Simulation summary

Formula & Symmetry & System & Theory & Remark & Result \\
\hline
amorphous mixed oxide of indium, gallium and zinc in the atomic proportions 3:2:1 & - & O atom (bonded to 3 In and 1 Ga; 2.94 Å from the defect) at interstitial H (charge -1; as H on metal; nearest metals In at 1.8 Å, Ga at 2.5 Å, Zn at 2.7 Å, In at 3.0 Å and Ga at 3.1 Å) & r²SCAN & not checked against measurements; a learned potential made the glass; usually not the lowest form at this charge; without the cell's charged background, about 0.2 eV higher per unit of positive charge; with the core hole its sign may differ & initial-state O 1s binding-energy shift (relative to its element's mean in the defect-free film) 0.09 eV; initial-state O 1s binding-energy shift (relative to the same atom without the defect) -0.22 eV \\
V_N–2H complex near the Al$_2$O$_3$/GaN(0001) interface & - & interface 2 (Al$_2$O$_3$ on N-polar GaN(000$\bar{1}$)), 0.9 Å into the GaN & HSE & one site in one model; shallow levels aren't counted; the passivant doesn't stay bonded at the defect; includes a wider rearrangement of the stack; the defect moves or rebonds away from this site & stable charge with the Fermi level at the VBM of GaN 5 e; stable charge with the Fermi level at the CBM of GaN 1 e \\
bare Nb(110) & - & ordered monolayer of the thiol C10H5F17S (R-SH → RS* + ½ H2, R = 1H,1H,2H,2H-perfluorodecyl), 3.72 molecules per nm², 2 per cell & BEEF-vdW on rev-vdW-DF2 geometries & not checked against measurements & reaction energy per molecule (from the uncoated surface and the gas, negative if favourable) -3.20 eV; work function of the uncoated surface 4.67 eV \\
Al7BN8 & Cm & interstitial W, an ordered alloy & DD-RSH-CAM & a lower state may be missing; spin-orbit coupling matters here, and is left out; less sure for a partly filled d or f shell; a charge may not be stable; this method missed its lab check & transition level above valence band (0/-1) 5.01 eV; transition level below conduction band (0/-1) 0.88 eV \\
free-standing (101) slab of tetragonal (P42/nmc) HfO$_2$ with 6 cation layers & - & indexed on a 3.6 × 3.6 × 5.2 Å cell, with 2 H2O taken up on each face, doped with 1 Al for Hf and 1 interstitial H per 45 Å² cell, dopants in the outermost cation layer at the face with the lower vacuum level before doping & r2SCAN on r2SCAN+rVV10 geometries & the same calculation in r2SCAN+rVV10 missed its lab check; the doped film is only metastable; the doped film is only metastable with the dopants in the middle & segregation energy from the film's middle (negative if favorable) -1.414 eV per Al \\
product complex of the gas-phase protolysis Hf(N(CH3)2)3Cp + N2H4 → Hf(N(CH3)2)2(NH2NH)Cp + HN(CH3)2 & - & 2S+1 = 1 & PBE0-D3(BJ)//ωB97X-D3(BJ) & not checked against measurements & enthalpy at 298 K relative to the separated reactants -51.6 kJ/mol \\
SiO$_2$/Si$_3$N$_4$ & - & Si atom (bonded to 4 O at 1.62 to 1.64 Å; 2.8 Å from the defect's centre; 3.7 Å into the amorphous SiO2 from the other interface) at an O vacancy (charge +2; 5.1 Å into the amorphous SiO2 from the interface) in a stack & PBEsol ΔSCF on HSE06 geometries & atoms' shifts narrowly missed their lab check; one small model of the interface; the frozen core made Si's shifts 12% too large in test molecules; includes this model's interface dipole & core-level Si 2p binding-energy shift (relative to the mean line inside the amorphous Si3N4 without the defect) 2.73 eV; initial-state part of the Si 2p shift (relative to the mean line inside the amorphous Si3N4 without the defect) 1.78 eV; final-state (screening) part of the Si 2p shift (relative to the mean line inside the amorphous Si3N4 without the defect) 0.95 eV \\
post-reactive complex in the gas-phase reaction of TaF$_5$ with HBr to give TaBrF$_4$ and HF & - & 2S+1 = 1 & PW6B95-D3(BJ)//ωB97X-D3(BJ) & not checked against measurements & enthalpy at 298 K relative to the separated reactants 0.1 kJ/mol \\
YF$_3$(010) + 1 YF$_3$ unit & - & reaction Y* + 3 F* + 3 HCl(g) → YCl3(g) + 3 HF(g) at the added Y atom (originally bonded to 6 F), 1.66 nm² surface cell & HSE06-D3(BJ)//r2SCAN+rVV10 & r2SCAN+rVV10 missed its lab check on which materials etch & overall reaction energy per atom removed 3.27 eV \\
rocksalt CaO with 1 Ca replaced by Mg in a supercell of 16 formula units & - & stress-free, space group Im-3m & r2SCAN+rVV10 & not checked against measurements & mean bond length of Ca 2.379 Å; shortest bond of Ca 2.355 Å; effective coordination number of Ca 6; largest displacement of Ca from its ideal site 0.03 Å; mean bond length of Mg 2.279 Å; shortest bond of Mg 2.279 Å \\
amorphous InGaO_x (In/Ga = 2/1) & - & In atom (with a share of the trapped electrons; neighbours O at 2.11, 2.13, 2.24 and 2.34 Å; nearest metal Ga at 2.64 Å; 2.55 Å from the defect) at interstitial H (charge -1; as a hydroxyl; nearest metals In at 2.5 Å, Ga at 2.6 Å, In at 2.6 Å, In at 2.7 Å and In at 3.3 Å) & r2SCAN ΔSCF & not checked against measurements; a learned potential made the glass; metals trap two of the electrons, and in HSE06 such forms are almost never as stable as charge +1; without the cell's charged background, about 0.2 eV higher per unit of positive charge & core-level In 3d binding-energy shift (relative to its element's mean in the defect-free film) -0.44 eV \\
a free-standing (11-20) film of 8 cation layers cut from hexagonal (P-3m1) La2O3 & - & indexed on a 3.9 × 3.9 × 6.1 Å cell, with 4 H2O taken up on each face per 41 Å² cell & one-shot HSE06 on r2SCAN+rVV10 orbitals and geometries & not checked against measurements; some molecules are loosely bound and turn easily; sensitive to the arrangement of H; the k-mesh can miss a band edge & electron affinity (from the bulk band edge, face with the higher vacuum level) 0.93 eV; electron affinity (from the bulk band edge, face with the lower vacuum level) 0.75 eV \\
amorphous mixed oxide of indium, gallium and zinc in the atomic proportions 1:1:4 & - & Zn atom (bonded to 4 O; 3.07 Å from the defect) at an O vacancy holding two H (charge +2; as one H on metal and a hydroxyl; the missing O was bonded to 2 In and 2 Zn; nearest metals In at 1.9 Å, Zn at 2.1 Å, Zn at 2.2 Å, Ga at 3.1 Å and In at 3.2 Å) & LAK on r2SCAN geometries & such values missed their lab check; a learned potential made the glass & quadrupole coupling C_Q of ⁶⁷Zn 16.0 MHz \\
Ta(CH$_3$)$_3$Cl$_2$ adsorbate on the Si termination of TaSi$_2$(10$\bar{1}$2) with an existing N(CH$_3$)$_2$ adlayer (3.9 N(CH$_3$)$_2$ nm⁻²) & - & surface cell area 1.53 nm² & RPBE//rev-vdW-DF2 & a rough estimate, and no saddle; the path's top lies elsewhere & energy to press the molecule through the layer, relative to the gas 4.99 eV \\
gaseous IrH(EtCp)(OH)(CO) & - & - & ωB97X-D3(BJ) & - & dipole moment 3.65 D \\
adsorbate-free GaN(10$\bar{1}$0) & - & etch step CHF3(g) → CF2 (near the surface, with no covalent bond to it) + F (on 1 Ga) + H (on 1 N) (CHF3 breaking its C-F bond), 0.99 nm² surface cell & HSE06-D3(BJ)//r2SCAN+rVV10 & other bonds change too & theoretical gap of the thin slab with its surface states (at the transition state) 2.74 eV \\
α-cristobalite SiO$_2$(101) slab with single (Q3) silanols at a coverage of 4.9 nm⁻² & - & C atom (in C7H9MgO3; bonded to H and 2 C; C-C 1.37 to 1.50 Å) of the adsorbed product of the step O-Mg(EtCp)* + O3 → O-Mg(EtCpO3)* (earlier: Mg(EtCp)2 binds at O-H and loses EtCp as EtCpH), adsorbed at a surface density of 0.61 × 10¹⁴ per cm² & HSE06 ΔSCF on r2SCAN+rVV10 geometries & not checked against measurements; the product may have lower forms & core-level C 1s binding-energy shift (relative to C bonded to H, 2 C and Mg in gaseous Mg(EtCp)2, C-C 1.42 Å, C-Mg 2.32 Å) -0.66 eV \\
2H-tungsten(IV) selenide & - & $\mathrm{Re_{W}}$ defect, M$_{tot}$ = 0 μ_B at q = +1, M$_{tot}$ = 1 μ_B at q = 0 & HSE06 + one-dimensional multiphonon theory & the carrier changes its orbital on the way; other routes probably dominate; such values missed their lab check badly, and real capture can be far faster & direct multiphonon capture cross-section at 300 K (hole capture at charge 0) 8.8e-24 cm²; direct multiphonon capture cross-section at 450 K (hole capture at charge 0) 2.2e-21 cm²; direct multiphonon capture coefficient at 300 K (hole capture at charge 0) 1.2e-16 cm³/s; activation energy of the capture cross-section near 300 K (hole capture at charge 0) 0.38 eV \\
rhombohedral LaAlO3 & R-3c & N on O's site next to Si on Al's site, in its lowest form at each charge & r²SCAN & rough, as the host's stress is far from linear; not checked against measurements & pressure coefficient of the transition level's height above the valence band (+1/0) -3 meV/GPa; pressure coefficient of the transition level's depth below the conduction band (+1/0) -3 meV/GPa \\
amorphous mixed oxide of indium, gallium and zinc in the atomic proportions 1:3:2 & - & H atom (neighbours Ga at 1.57 Å (which has 3 O), Zn at 2.08 Å (4 O); nearest O at 2.53 and 2.82 Å) at an O vacancy holding one H (charge +1; as H on metal; the missing O was bonded to 2 Ga and 1 Zn; nearest metals Ga at 1.8 Å, Zn at 2.0 Å, Ga at 2.8 Å, Zn at 3.3 Å and Ga at 3.5 Å) & LAK on r2SCAN geometries & such values missed their lab check, which had only other elements; a learned potential made the glass; includes a lasting rearrangement of the glass & quadrupole coupling C_Q of ²H 0.083 MHz; field-gradient asymmetry η 0.14 \\
HfO$_2$ in the tetragonal P42/nmc phase with 3.12% silicon and 3.12% cerium substitution on the cation sublattice & - & stress-free, Hf$_{30}$SiCeO$_{64}$ SQS supercell, one configuration & HSE & not checked against measurements; the tetragonal cell is distorted, and is tetragonal only on average & shortest edge of the pseudocubic cell 5.066 Å; middle edge of the pseudocubic cell 5.089 Å; longest edge of the pseudocubic cell 5.215 Å \\
single W interstitial in amorphous SiOₓ, x = 1.5 & - & E$_F$ = E$_{CBM}$ − E$_g$/2 & r²SCAN & not checked against measurements; the glass is a bond-switching model; no lower charge was tried & most stable charge state 0.00 e \\
aqueous [CrO2(C2O4)(H2O)] & - & distorted trigonal bipyramidal, singlet, ligand bound by 2 carboxyl O; ligand, in any protonation state: oxalate & B3LYP-D4/C-PCM with no outer waters & - & highest harmonic wavenumber 3762 cm-1 \\
hydroxylated β-Ga2O3(010), with 5.8 terminal OH and 5.8 bridging OH per nm² & - & reaction O-GaEt2* + H2O2 → O-GaEt(OEt)* + H2O (oxidant's insertion; following O-H* + GaEt3 → O-GaEt2* + C2H6; the grafted Ga is bonded to one O and one OH of the surface), 1.37 nm² cell & transition-state theory on ωB97M-V//r2SCAN+rVV10 & not checked against measurements; a higher saddle may lie on the way; a lower path may exist; a structure isn't fully relaxed; the barrier may be largely the molecule's release from another site & log10 of the rate of crossing the barrier in s⁻¹ (from the gas at 1 Torr, per free site, 200 °C) -8.9; log10 of the rate of crossing the barrier in s⁻¹ (from the gas at 1 Torr, per free site, 300 °C) -7.1; log10 of the rate of crossing the barrier in s⁻¹ (from the gas at 1 Torr, per free site, 400 °C) -5.8; log10 of the rate constant of crossing the barrier in s⁻¹ (from the adsorbed state, 100 °C) -13.8; log10 of the rate constant of crossing the barrier in s⁻¹ (from the adsorbed state, 200 °C) -8.1; log10 of the rate constant of crossing the barrier in s⁻¹ (from the adsorbed state, 300 °C) -4.4 \\